Computed values

F⁺ fragment ion production via e⁻ + WF4Cl2 → WF3Cl2 + F⁺ + 2e⁻ in the gas phase by B2GP-PLYP-D3(BJ)//ωB97X-D3(BJ) (remark: not checked against measurements) => thermochemical threshold Eth(0 K) 21.79 eV
gas-phase dissociative ionization e⁻ + C2H3F → CH2=CF + H⁺ + 2 e⁻, parent molecule: fluoroethylene by r2SCAN-D4//ωB97X-D3(BJ) => thermochemical threshold Eth(0 K) 18.14 eV
the gas-phase dissociative electron attachment e⁻ + TaPhF4 → TaPhF3⁻ + F by B2GP-PLYP-D3(BJ)//ωB97X-D3(BJ) (remark: not checked against measurements) => thermochemical threshold Eth(0 K) 4.81 eV
gas-phase dissociative ionization e⁻ + BCl2(NEtMe) → BCl2 + NEtMe⁺ (rearranged) + 2 e⁻ by ωB97M-V//ωB97X-D3(BJ) (remark: not checked against measurements) => thermochemical threshold Eth(0 K) 10.59 eV
dissociative electron attachment to gas-phase InCl2(NC4H8) forming NC4H8⁻ and InCl2, ligand: pyrrolidino by B2GP-PLYP-D3(BJ)//ωB97X-D3(BJ) (remark: not checked against measurements) => thermochemical threshold Eth(0 K) 1.84 eV
gas-phase dissociative electron attachment e⁻ + B(OiPr)3 → B(OiPr)2⁻ + OiPr by B2GP-PLYP-D3(BJ)//ωB97X-D3(BJ) (remark: not checked against measurements) => thermochemical threshold Eth(0 K) 5.45 eV
gas-phase dissociative ionization e⁻ + SiMe3(NMe2) → SiMe2(NMe2) + CH3⁺ + 2 e⁻ by PBE0-D3(BJ)//ωB97X-D3(BJ) (remark: not checked against measurements) => thermochemical threshold Eth(0 K) 13.69 eV
electron ionization of gaseous RuH(CO)2 with neutral loss of RuH(CO) to leave CO⁺ and 2 free electrons by ωB97M-V//ωB97X-D3(BJ) (remark: not checked against measurements) => thermochemical threshold Eth(0 K) 15.75 eV
gas-phase dissociative electron attachment e⁻ + AlCl2(dmp) → AlCl(dmp) + Cl⁻, dmp: 3-dimethylaminopropyl by PBE0-D3(BJ)//ωB97X-D3(BJ) (remark: not checked against measurements) => thermochemical threshold Eth(0 K) 1.78 eV
gas-phase dissociative electron attachment e⁻ + GaCl2(OtBu) → GaCl(OtBu) + Cl⁻ by ωB97M-V//ωB97X-D3(BJ) (remark: not checked against measurements) => thermochemical threshold Eth(0 K) 0.61 eV
gas-phase ion-pair formation e⁻ + BH2(OtBu) → BH2⁻ + OtBu⁺ (rearranged) + e⁻ by CCSD(T)//ωB97X-D3(BJ) (remark: not checked against measurements; a ground state's spin is unsure) => thermochemical threshold Eth(0 K) 11.72 eV
gas-phase dissociative ionization e⁻ + SnMe3(GeH3) → SnMe3⁺ + GeH3 + 2 e⁻ by B2GP-PLYP-D3(BJ)//ωB97X-D3(BJ) (remark: not checked against measurements) => thermochemical threshold Eth(0 K) 9.16 eV
the gas-phase dissociative electron attachment e⁻ + TaFCl3 → TaFCl2⁻ + Cl by CCSD(T)//ωB97X-D3(BJ) (remark: not checked against measurements) => thermochemical threshold Eth(0 K) 2.92 eV
the gas-phase ion-pair formation e⁻ + HfCl3(OSiH3) → HfCl3⁺ + SiH3O⁻ + e⁻ by PBE0-D3(BJ)//ωB97X-D3(BJ) (remark: not checked against measurements) => thermochemical threshold Eth(0 K) 10.62 eV
the gas-phase dissociative ionization e⁻ + MoO2ClI → MoO2Cl + I⁺ + 2 e⁻ by CCSD(T)//ωB97X-D3(BJ) (remark: not checked against measurements; some of this molecule's thresholds have a large triples correction; includes a large, rough spin-orbit shift) => thermochemical threshold Eth(0 K) 13.10 eV
gas-phase dissociative electron attachment e⁻ + SnH2(iPr) → SnH(iPr) + H⁻ by PBE0-D3(BJ)//ωB97X-D3(BJ) (remark: not checked against measurements) => thermochemical threshold Eth(0 K) 1.44 eV